First-principles data

With r2SCAN+rVV10, we obtain for a neutral C atom on Si's site in clean Si(001)-2×1, strained by +1.5% in its plane (periodic cell with a 2.44 nm² cross section) a mean length of the C atom's bonds to the host (in the top atomic layer) of 1.85 Å, a mean length of the C atom's bonds to the host (in the second atomic layer) of 1.99 Å, a mean length of the C atom's bonds to the host (in the third atomic layer (between the dimer rows)) of 2.04 Å, a mean length of the C atom's bonds to the host (in the third atomic layer (under a dimer row)) of 1.97 Å, a mean length of the C atom's bonds to the host (in the fourth atomic layer (between the dimer rows)) of 2.04 Å and a mean length of the C atom's bonds to the host (in the fourth atomic layer (under a dimer row)) of 1.99 Å.
With r2SCAN+rVV10, we obtain for a neutral C atom on As's site in clean (111)B surface of GaAs with 2×2 reconstruction (1.66 nm² slab cell) a mean length of the C atom's bonds to the host (in an adatom's place) of 1.92 Å, a mean length of the C atom's bonds to the host (in the top atomic layer (a site that bears an adatom)) of 2.03 Å, a mean length of the C atom's bonds to the host (in the top atomic layer (a threefold site)) of 1.98 Å, an average bond length between C in the third atomic layer and its host neighbors of 2.01 angstrom and a mean length of the C atom's bonds to the host (in the fifth atomic layer) of 2.04 Å.